When HgCdS2 (space group P63mc) (+0.75% shear strain between [0001] and [11-20]) is calculated with GGA-PBEsol, the energy relative to the unstrained cell is 0.056 meV/atom and the shear stress is 0.103 GPa. When beta-Li3N (biaxially strained by +1.5% in the (10-10) plane) is calculated with LDA, the energy relative to the unstrained cell is 1.538 meV/atom and the mean in-plane stress, positive in tension is 2.512 GPa. When In2GaScN4 (space group I-4) (+2.4% biaxial strain in the (100) plane) is calculated with GGA-PBEsol, the energy relative to the unstrained cell is 6.626 meV/atom and the mean in-plane stress, positive in tension is 3.109 GPa. We ran GFN1-xTB (tight binding) on Ti4CN3 (space group C2/m) (under uniaxial strain of +0.8% in the [100] direction) and found that its energy relative to the unstrained cell is 0.692 meV/atom and its uniaxial stress, positive in tension is 2.339 GPa. We ran MACE-MPA-0 (machine-learned potential) on Ti2NbHf2C5 (space group R3m) (biaxially strained by +0.75% in the (0001) plane) and found that its energy relative to the unstrained cell is 2.133 meV/atom and its mean in-plane stress, positive in tension is 3.952 GPa. We ran r²SCAN on MoHfN2 (space group P-3m1) (biaxially strained by -1.6% in the (10-10) plane) and found that its energy relative to the unstrained cell is 11.77 meV/atom and its mean in-plane stress, positive in tension is -10.97 GPa. When CuAu-ordered GaAlN2 (space group P-4m2) (-3% uniaxial strain along [001]) is calculated with PET-MAD-S 1.6+D3(BJ) (machine-learned potential), the energy relative to the unstrained cell is 5.175 meV/atom and the uniaxial stress, positive in tension is -5.010 GPa. When ordered Ga0.5Al0.5Sb (space group R3m) (under uniaxial strain of -4.5% in the [11-20] direction) is calculated with PET-OMat-S (machine-learned potential), the energy relative to the unstrained cell is 15.94 meV/atom and the uniaxial stress, positive in tension is -3.759 GPa. We ran LDA on a freestanding sheet of MoSeTe (under an in-plane biaxial strain of +2.4%) and found that its energy relative to the unstrained cell is 13.79 meV/atom and its mean in-plane stress, positive in tension is 2.859 N/m. We ran Vashishta (force field) on β-cristobalite SiO2 (space group I-42d) (biaxially strained by +1% in the (001) plane) and found that its energy relative to the unstrained cell is 0.361 meV/atom and its mean in-plane stress, positive in tension is 0.397 GPa. When CuFe2Co2Ni7 (space group P-4m2) (+3.38% shear strain between [110] and [001]) is calculated with EAM (force field), the energy relative to the unstrained cell is 4.496 meV/atom and the shear stress is 3.811 GPa. When Ni2CoMn (space group Pmm2) (biaxially strained by -4.5% in the (001) plane) is calculated with GGA-PBEsol (remark: doubtful), the energy relative to the unstrained cell is 45.33 meV/atom. When 24R-SiC (biaxially strained by +2.4% in the (0001) plane) is calculated with GGA-PBE, the energy relative to the unstrained cell is 20.49 meV/atom and the mean in-plane stress, positive in tension is 12.50 GPa. We ran PET-OMat-S (machine-learned potential) on Ni3CoGe2Si2 (space group Pmm2) (-3.6% [010] uniaxial strain, lateral dimensions fixed) (remark: doubtful) and found that its energy relative to the unstrained cell is 9.316 meV/atom and its uniaxial stress, positive in tension is -6.883 GPa. We ran PBE+D3(BJ) on Sb2Te3 (space group R-3m) (biaxially strained by -3% in the (0001) plane) (remark: doubtful) and found that its energy relative to the unstrained cell is 12.63 meV/atom. We ran r²SCAN on cristobalite-type BPO4 (-1.5% [110] uniaxial strain, lateral dimensions fixed) and found that its energy relative to the unstrained cell is 0.908 meV/atom and its uniaxial stress, positive in tension is -1.855 GPa.